{"formula": "α-quartz silicon dioxide", "sg": "P3₂21", "case": "osmium substituting for silicon, charge +2, spin 1, about C2 symmetry, nucleus: Si with 4 O at 1.58 to 1.74 Å, 3.25 Å from the atom with the most spin, mean of 2 alike", "xc": "DD-PBE0 on HSE06 geometries", "remark": "the ground state is unsure; the isotropic part lacks core polarization", "Fermi-contact hyperfine coupling a for silicon-29 [MHz]": -4.26, "axial component b of the ²⁹Si hyperfine tensor (A∥ = a + 2b) [MHz]": -0.99}
{"formula": "Si (elemental silicon)", "case": "substitutional gold paired with substitutional indium, charge +1, spin 1/2, about Cs symmetry, nucleus: Si with 4 Si at 2.35 to 2.36 Å, 3.73 Å from the atom with the most spin, mean of 2 alike", "xc": "r²SCAN on HSE06 geometries", "remark": "the isotropic part lacks core polarization", "Fermi-contact hyperfine coupling a for silicon-29 [MHz]": -15.1, "axial component b of the ²⁹Si hyperfine tensor (A∥ = a + 2b) [MHz]": -3.96}
{"formula": "4H-carborundum", "case": "fluorine substituting for carbon paired with germanium substituting for silicon, 4H polytype, charge 0, spin 1/2, on the hexagonal site of Si and the quasi-cubic site of C, about C1 symmetry, nucleus: Si with 4 C at 1.89 to 1.90 Å, 2.66 Å from the atom with the most spin", "xc": "DD-PBE0 on HSE06 geometries", "remark": "the isotropic part lacks core polarization", "Fermi-contact hyperfine coupling a for silicon-29 [MHz]": -18.0, "axial component b of the ²⁹Si hyperfine tensor (A∥ = a + 2b) [MHz]": -1.99}
{"formula": "β-trisilicon tetranitride", "case": "hafnium substituting for silicon paired with a silicon-on-nitrogen antisite, charge 0, spin 1/2, on the N site with 3 Si at a mean 1.74 Å, about C1 symmetry, nucleus: Si with 3 N at 1.74 to 1.76 Å and 1 Si at 2.35 Å, 2.35 Å from the atom with the most spin", "xc": "HSE06", "remark": "the isotropic part lacks core polarization", "Fermi-contact hyperfine coupling a for silicon-29 [MHz]": 17.5, "axial component b of the ²⁹Si hyperfine tensor (A∥ = a + 2b) [MHz]": 1.47}
{"formula": "zinc-blende GeSi", "case": "niobium substituting for silicon, an ordered alloy, charge 0, spin 1/2, about D2d symmetry, nucleus: Si with 4 Ge at 2.39 to 2.40 Å, 7.85 Å from the atom with the most spin, mean of 8 alike", "xc": "r²SCAN on HSE06 geometries", "remark": "the isotropic part lacks core polarization", "Fermi-contact hyperfine coupling a for silicon-29 [MHz]": -1.38, "axial component b of the ²⁹Si hyperfine tensor (A∥ = a + 2b) [MHz]": 0.10}